Computed values

| crystal | case | method | remark | result |
|---|---|---|---|---|
| amorphous phase of In-Ga-Zn-O with 2:3:1 cation stoichiometry | O atom (bonded to 2 In and 1 Ga; 3.20 Å from the defect) at interstitial H (charge -1; as H on metal; nearest metals Ga at 1.8 Å, In at 2.0 Å, Ga at 2.8 Å, Ga at 3.0 Å and Ga at 3.2 Å) | LAK on r²SCAN geometries | such values missed their lab check; a learned potential made the glass; usually not the lowest form at this charge | NQCC C_Q for ¹⁷O 4.73 MHz |
| amorphous phase of In-Ga-Zn-O with 4:2:3 cation stoichiometry | O atom (bonded to 1 In, 1 Ga and 1 Zn at 1.83 to 2.02 Å), defect-free, quenched sample 2 | r²SCAN with semicore states | such values missed their lab check; a learned potential made the glass | NQCC C_Q for ¹⁷O 4.90 MHz |
| amorphous In-Ga-Zn oxide (In:Ga:Zn = 2:2:1) | O atom (bonded to 1 In, 1 Ga and 1 Zn; 2.50 Å from the defect) at interstitial H (charge +1; as a hydroxyl; nearest metals Ga at 2.4 Å, Zn at 2.5 Å, Ga at 2.5 Å, Ga at 2.8 Å and In at 2.9 Å) | r2SCAN | such values missed their lab check; a learned potential made the glass; includes a lasting rearrangement of the glass | NQCC C_Q for ¹⁷O 4.50 MHz; electric field gradient asymmetry parameter 0.61 |
| amorphous InGaZnO4 of low density (4.75 g/cm³) | O atom (bonded to 2 In and 1 Ga; 2.71 Å from the defect) at an O vacancy (charge 0; the missing O was bonded to 2 In and 1 Ga; nearest metals In at 1.5 Å, Ga at 1.9 Å, Zn at 3.0 Å, In at 3.1 Å and Ga at 3.4 Å) | LAK on r²SCAN geometries | such values missed their lab check; a learned potential made the glass; includes a lasting rearrangement of the glass | NQCC C_Q for ¹⁷O 3.42 MHz |
| amorphous In-Ga-Zn oxide (In:Ga:Zn = 1:3:2) | O atom (bonded to 1 In and 3 Zn at 2.02 to 2.04 Å), defect-free, quenched sample 7 | LAK on r²SCAN geometries | such values missed their lab check; a learned potential made the glass | NQCC C_Q for ¹⁷O -2.19 MHz |
| amorphous indium-gallium oxide (1:2 In:Ga) | O atom (bonded to 2 In and 2 Ga; 3.50 Å from the defect) at interstitial H (charge -1; as H on metal; nearest metals Ga at 1.5 Å, In at 3.0 Å, In at 3.0 Å, Ga at 3.1 Å and Ga at 3.2 Å) | LAK on r²SCAN geometries | such values missed their lab check; a learned potential made the glass; usually not the lowest form at this charge | NQCC C_Q for ¹⁷O -2.95 MHz |
| amorphous gallium-zinc oxide (2:1 Ga:Zn) | O atom (bonded to 2 Ga and 1 Zn; 3.07 Å from the defect) at interstitial H (charge -1; as a hydroxyl; nearest metals Zn at 2.6 Å, Zn at 2.6 Å, Zn at 2.6 Å, Zn at 2.7 Å and Zn at 2.7 Å) | r2SCAN | such values missed their lab check; a learned potential made the glass; metals trap two of the electrons, and in HSE06 such forms are almost never as stable as charge +1; includes a lasting rearrangement of the glass | NQCC C_Q for ¹⁷O 5.41 MHz; electric field gradient asymmetry parameter 0.82 |
| amorphous phase of In-Ga-Zn-O with 1:1:4 cation stoichiometry | O atom (bonded to 1 In, 1 Ga and 1 Zn; 3.04 Å from the defect) at an O vacancy (charge +2; the missing O was bonded to 1 In, 1 Ga and 1 Zn; nearest metals In at 2.2 Å, Zn at 2.3 Å, Ga at 2.8 Å, Zn at 3.1 Å and Zn at 3.4 Å) | HSE06 on r²SCAN geometries | such values missed their lab check; a learned potential made the glass | NQCC C_Q for ¹⁷O 4.77 MHz |